DFT results

the reaction (CH3)3CNH2* → CH3C(CH2)(CH3)NH2* + H* on Rh(111) precovered with 6.0 Cl per nm², 1.01 nm² cell by harmonic transition-state theory on rev-vdW-DF2 (remark: this method missed its lab check on clean surfaces' barriers; the barrier may be too high, as the path starts above the reactants' lowest state; any barrier to entering the layer is left out; may be too fast, as any rise to the separated fragments isn't counted) -> log₁₀ of the reaction probability per gas-surface collision at 300 °C, without blocking by the layer -1.2
reaction Ru(C6H6)(chd)* → Ru(C6H6)* + chd* on Ru(10-15) precovered with 11.8 H per nm², 1.69 nm² cell, chd: 1,3-cyclohexadiene by harmonic transition-state theory on RPBE//rev-vdW-DF2 (remark: DFT didn't follow the whole path; may be too fast, as any rise to the separated fragments isn't counted) -> log₁₀ of the reaction probability per gas-surface collision at 300 °C, without blocking by the layer -13.2